ReFe3 (P63/mmc), (10-10) surface, 8.7 Å film; GGA-PBEsol (remark: doubtful); density of states within about 0.2 eV of the Fermi level: 1.446 states/eV per atom
1T-vanadium ditelluride, 2D form, 2 layers; LDA; density of states within about 0.2 eV of the Fermi level: 0.842 states/eV per atom; largest spin moment on one atom: 0.000 μB
ordered In0.75Ga0.25Bi (I-42m); optB88-vdW; density of states within about 0.2 eV of the Fermi level: 0.274 states/eV per atom
FeSb2 (iron diantimonide) (Pnnm), (001) face, 7.8 Å film; LDA (remark: doubtful); density of states within about 0.2 eV of the Fermi level: 0.887 states/eV per atom
NiCuAl2 (Cm), (010) surface, 8.7 Å film; GGA-PBE; density of states within about 0.2 eV of the Fermi level: 0.406 states/eV per atom
fcc silver; r²SCAN+SOC; density of states within about 0.2 eV of the Fermi level: 0.263 states/eV per atom; mean Fermi velocity: 14.71 10⁵ m/s
alpha-Zr (P63/mmc), (0001) surface, 15.4 Å film; PBEsol+SOC; density of states within about 0.2 eV of the Fermi level: 1.302 states/eV per atom
hafnium nickel silicide (HfNiSi2) (Pmn2_1), (100) face, 5.8 Å film; GGA-PBEsol; density of states within about 0.2 eV of the Fermi level: 0.605 states/eV per atom